Calculations on a sheet of GaTe with PET-OMat-S (machine-learned potential) yield an average two-dimensional elastic modulus E_2D of 50.82 N/m.